Simulation summary

At the DFT (r2SCAN) level, V_Al⁰ (site 3 of 4) in GaAl₂Sb₃ [P3m1] (cell size N_atoms = 36) shows a mean outward shift of the defect site's first shell of neighbours of -0.266 Å and a largest shift of a host atom of 0.278 Å.
At the DFT-PBE level, V_Ag⁰ in AgAl [P-6m2] (cell size N_atoms = 36) shows a mean outward shift of the defect site's first shell of neighbours of -0.062 Å and a largest shift of a host atom of 0.091 Å.
According to DFT-PBEsol, V_Ga⁰ in AuGaAl [R-3m] (cell size N_atoms = 24) has a mean outward shift of the defect site's first shell of neighbours of 0.019 Å and a largest shift of a host atom of 0.073 Å.
At the PBE+D3(BJ) level, Sn_Ge⁰ (next to 1 S and 5 Se) in SnGeSSe₃ [Pm] (cell size N_atoms = 24) shows a mean outward shift of the defect site's first shell of neighbours of 0.091 Å and a largest shift of a host atom of 0.104 Å.
At the DFT-PBE level, V_O⁰ (3-fold site) in monoclinic HfO₂ [P2₁/c] (cell size N_atoms = 24) shows a mean outward shift of the defect site's first shell of neighbours of -0.017 Å and a largest shift of a host atom of 0.068 Å.
According to DFT-PBEsol, P_As⁰ in Ga₂Al₂P₃As [Amm2] (cell size N_atoms = 32) has a mean outward shift of the defect site's first shell of neighbours of -0.062 Å and a largest shift of a host atom of 0.067 Å.
At the DFT-PBE level, a neutral O vacancy in Rb3AuO2 [R-3c] (24-atom cell) shows a mean outward shift of the defect site's first shell of neighbours of -1.166 Å and a largest shift of a host atom of 1.166 Å.
According to DFT-PBEsol, Au_Ag⁰ in Au₃AgIn [P3m1] (cell size N_atoms = 30) has a mean outward shift of the defect site's first shell of neighbours of -0.004 Å and a largest shift of a host atom of 0.156 Å.